DFT results

compound & symmetry & theory & remark & result & observed \\
\hline
GdOs$_{2}$Al$_{2}$B & P4/mmm & DFT (r2SCAN) & - & electrons per atom (filled shells, Gd 5d) 2.1; band centre from the Fermi level (filled shells, Gd 5d) -2.76 eV; electrons per atom (filled shells, Gd 4f) 7.1; band centre from the Fermi level (filled shells, Gd 4f) -5.36 eV; electrons per atom (filled shells, Os 5d) 7.1; band centre from the Fermi level (filled shells, Os 5d) -3.10 eV & - \\
Y$_{4}$GaSbTe$_{2}$ & P2/m & r2SCAN+rVV10 & - & mean Bader basin volume (Y) 17.1 Å³; mean Bader basin volume (Ga) 36.5 Å³; mean Bader basin volume (Sb) 40.9 Å³; mean Bader basin volume (Te) 41.3 Å³ & - \\
Ba$_{2}$Pd$_{3}$PtSn$_{4}$ & P$\bar{4}$m2 & DFT (r2SCAN) & - & interband ε2 (3 eV) 5.2; interband ε2 (5 eV) 6.7 & - \\
Sc$_{5}$Rh$_{6}$Au & Immm & DFT (r2SCAN) & - & interband ε2 (3 eV) 12; interband ε2 (5 eV) 13 & - \\
RbAgScBr$_{6}$ & P312 & r2SCAN+rVV10 & - & calculated band gap 0.00 eV & - \\
Sr$_{2}$Zn$_{2}$Al & Immm & DFT (r2SCAN) & - & energy of formation -0.26 eV per atom & - \\
Zr6FeSi2 & P-62m & DFT (r2SCAN) & - & mean spins with what they induce (Fe) 2.38 μB & - \\
NaMgScCl$_{6}$ & P$\bar{3}$1c & r2SCAN+SOC & - & valence spin splitting 0.00 meV; valence spin splitting coefficient α 0.00 eV Å; conduction spin splitting 0.00 meV; conduction spin splitting coefficient α 0.00 eV Å & - \\
LiGdS$_{2}$ & I4$_{1}$/amd & DFT (r2SCAN) & - & electron density of states mass 1.9 m_e; effective density of conduction states at 300 K 6.8e+19 per cm³; distance to the next conduction band of its spin 0.00 eV; hole mass 1.1 m_e; hole density of states mass 1.6 m_e; effective density of valence states at 300 K 5e+19 per cm³ & - \\
Sr$_{7}$Zr(BO$_{3}$)$_{6}$ & R$\bar{3}$ & DFT (r2SCAN) & - & quadrupole coupling size (B) 2.60 MHz; highest NQR line (B) 1.33 MHz & - \\
CuFeBr$_{3}$Cl & P1 & r2SCAN+U+rVV10 & - & electron density of states mass 12 m_e; effective density of conduction states at 300 K 1.1e+21 per cm³; distance to the next conduction band of its spin 0.02 eV; hole mass 6.5 m_e; hole density of states mass 8.2 m_e; effective density of valence states at 300 K 5.9e+20 per cm³ & - \\
IrAl$_{5}$ & I4/mcm & DFT (r2SCAN) & - & bulk modulus 119 GPa & - \\
Cs4AgAuBr2 & I4/mmm & r2SCAN+rVV10 shifted to the HSE06 gap & - & calculated onset above band gap 0.01 eV; onset of direct absorption at 10 per μm 2.74 eV; direct absorption at 589 nm 7.0 per μm; efficiency of an ideal solar cell 0.5 μm thick by direct absorption 25.4 % & - \\
ScHfPtZn & F$\bar{4}$3m & DFT (r2SCAN) & - & interband ε2 (3 eV) 10; interband ε2 (5 eV) 12 & - \\
Pd$_{8}$SnP$_{2}$ & C2/m & DFT (r2SCAN) & - & volume 15.3 Å³ per atom & - \\
Sc$_{3}$GaO & C2/c & DFT (r2SCAN) & - & elastic constant (C11) 182 GPa; elastic constant (C12) 57.7 GPa; elastic constant (C13) 32.6 GPa; elastic constant (C22) 142 GPa; elastic constant (C23) 58.6 GPa; elastic constant (C33) 189 GPa & - \\
CsIn$_{2}$PuCl$_{6}$ & C2 & r2SCAN+U & - & quadrupole coupling size (In) 137 MHz; highest NQR line (In) 22.7 MHz & - \\
VAu & C2/m & DFT (r2SCAN) & - & plasma frequency 4.32 eV; rms Fermi velocity 4.33 ×10⁵ m/s; resistivity times mean free path 13.2 ×10⁻¹⁶ Ω m²; lowest plasma frequency 3.36 eV; highest plasma frequency 4.88 eV; resistivity times mean free path along best axis 11.0 ×10⁻¹⁶ Ω m² & - \\
Ca$_{3}$Pd$_{2}$Zn$_{3}$ & Cmcm & DFT (r2SCAN) & - & plasma frequency 3.72 eV; rms Fermi velocity 4.95 ×10⁵ m/s; resistivity times mean free path 18.8 ×10⁻¹⁶ Ω m²; lowest plasma frequency 2.81 eV; highest plasma frequency 4.17 eV; resistivity times mean free path along best axis 15.0 ×10⁻¹⁶ Ω m² & - \\
Ni$_{2}$IrPd & Pmmm & DFT (r2SCAN) & - & states at the Fermi level per eV per atom of its element (Ni 3d) 0.86; states at the Fermi level per eV per atom of its element (Ir 5d) 1.07; states at the Fermi level per eV per atom of its element (Pd 4d) 0.59 & - \\
TaMn4Rh & F-43m & DFT (r2SCAN) & - & sizes of spin moments (with spin-orbit coupling, Mn) 2.95 μB; sizes of spin moments (with spin-orbit coupling, Rh) 0.30 μB & - \\
Ca$_{2}$MnO$_{3}$ & Immm & r2SCAN+U & - & energy of formation -2.83 eV per atom & - \\
Na$_{3}$CeU$_{2}$N$_{6}$ & C2/m & r2SCAN shifted to the HSE06 gap & - & calculated onset above band gap 0.04 eV; onset of direct absorption at 10 per μm 2.51 eV; direct absorption at 589 nm 0.00 per μm; efficiency of an ideal solar cell 0.5 μm thick by direct absorption 11.8 % & - \\
Rb5HCl4 & Immm & r2SCAN+rVV10 shifted to the HSE06 gap & - & refractive index at long wavelengths 1.56; electronic permittivity 2.42; refractive index at 589 nm 1.58; birefringence at long wavelengths 0.003; birefringence at 589 nm 0.005; Abbe number 36 & - \\
K$_{2}$GeBr$_{4}$ & Fdd2 & r2SCAN+rVV10 & - & distance to the next valence band 0.04 eV & - \\
Dy$_{2}$SnS$_{5}$ & Pbam & hybrid DFT (HSE06) & 4f levels left out & calculated band gap 0.97 eV & - \\
tetragonal Pb$_{3}$O$_{4}$ & - & hybrid DFT (HSE06) & - & calculated band gap 2.09 eV & band gap 2.14 eV (red lead) \\
C$_{6}$H$_{4}$N$_{2}$O$_{10}$Zn & C2/c & r2SCAN+rVV10 & - & mean Bader basin volume (Zn) 9.0 Å³; mean Bader basin volume (C) 7.0 Å³; mean Bader basin volume (O) 14.9 Å³; mean Bader basin volume (N) 6.6 Å³; mean Bader basin volume (H) 1.8 Å³ & - \\
Cu(HSeO$_{3}$)$_{2}$ & P2$_{1}$/c & r2SCAN+U & - & nearest neighbours (H–O) 1.00 Å; nearest neighbours (Se–O) 1.68 Å; nearest neighbours (Cu–O) 1.95 Å & - \\
SrCa2SiO & P4/mmm & DFT (r2SCAN) & - & nearest neighbours (Ca–O) 2.38 Å; nearest neighbours (Sr–O) 2.47 Å; nearest neighbours (Sr–Si) 3.36 Å & - \\
Ca$_{3}$C$_{3}$Se & P1 & DFT (r2SCAN) & - & bulk over shear modulus 2.44; longitudinal sound speed 5.36 km/s; transverse sound speed 2.76 km/s; mean sound speed 3.09 km/s; Debye temperature 350 K; minimum lattice thermal conductivity 0.88 W/(m K) & - \\
Li2PuTiF8 & I-4 & r2SCAN+U & - & electrons per atom (filled shells, Pu 6d) 0.9; band centre from the valence band top (filled shells, Pu 6d) -6.58 eV; electrons per atom (filled shells, Pu 5f) 5.2; band centre from the valence band top (filled shells, Pu 5f) -0.69 eV; electrons per atom (filled shells, Ti 3d) 1.9; band centre from the valence band top (filled shells, Ti 3d) -3.84 eV & - \\